First-principles data

r2SCAN+rVV10 predicts that a surface In atom (bonded to 3 As, and to O of the adsorbate; 0.5 Å below the adsorbate-free surface's top heavy atom) beside intact adsorbed O2 on clean In$_{0.5}$Ga$_{0.5}$As(110) slab (coverage 0.69 per nm²) (remark: the alloy is an ordered stand-in; a bond of the surface opens) has a shortest bond length In-As of 2.61 Å, a longest bond length In-As of 2.68 Å and a bond length In-O (to the adsorbate) of 2.39 Å. r2SCAN+rVV10 predicts that a surface In atom (bonded to 3 As, and to C of the adsorbate; 0.1 Å below the adsorbate-free surface's top heavy atom) beside the adsorbed product of the step AlMe3 → AlMe2* + Me* on clean InAs(110) slab (coverage 0.64 per nm²) (remark: the product may have lower forms) has a shortest bond length In-As of 2.68 Å, a longest bond length In-As of 2.81 Å and a bond length In-C (to the adsorbate) of 2.17 Å.